First-principles data

compound  case  method  remark  result
pristine Mo(110)  one impact of a neutral 35 eV Ar atom, θi = 0° from the normal, aim point 0.1 Å off the topmost Mo, impact parameter b = 0.10 Å (top Mo) and 1.47 Å (Mo, 2.1 Å deep), T_slab = 0 K, at peak projectile force F_max  r2SCAN  not checked against measurements; one trajectory, not a mean  potential energy with respect to the substrate at rest and the projectile at infinite separation 25.92 eV
a-ZrO2/a-SiO2 stack  O atom (bonded to 1 H at 0.96 Å and 3 Zr at 2.24 to 2.50 Å; bonded to the added H; 1.8 Å into the amorphous ZrO2 from the interface) at interstitial H (charge +1; 0.9 Å into the amorphous ZrO2 from the interface) in a stack  PBEsol ΔSCF on HSE06 geometries  atoms' shifts narrowly missed their lab check; one small model of the interface; includes a wider rearrangement of the stack  change in the same atom's O 1s binding energy on introducing the defect 1.79 eV; initial-state contribution to the O 1s core-level shift relative to the same atom without the defect 0.87 eV; ΔEB^final(O 1s), screening term only, vs. the same atom without the defect 0.92 eV
cubic SrTiO3 (Pm-3m) with a 6.25% Zr fraction on the Ti sublattice (1.0×10²¹ cm⁻³)  periodically repeated neutral dopants, lattice constants fixed at the undoped r2SCAN values, no SOC  TASK on r2SCAN geometries  not checked against measurements; forms that distort the whole host were lower  conduction electron group velocity as a fraction of the undoped band's at the filling level for one electron per dopant atom, corrected for folding by the dopant superlattice 1; spectral weight retained by the unfolded CB at the energy that one electron per dopant would fill it to 78 %; relative Zr weight in conduction-band states at the one-electron-per-dopant filling level 1.4 %; pre-doping CB weight on the replaced atom at EF for 1 e⁻ per dopant 6.1 %
wurtzite AlN  pair made of Al-site Hf and Al-site Mg (Hf_Al–Mg_Al), q = +1, S = 1/2, approximate Cs symmetry  PBEsol on HSE06 geometries  -  total spin-up minus spin-down population of the Al atoms 0.01 electrons; total spin-up minus spin-down population of the Hf atoms 0.00 electrons; total spin-up minus spin-down population of the Mg atoms 0.02 electrons; total spin-up minus spin-down population of the N atoms 0.96 electrons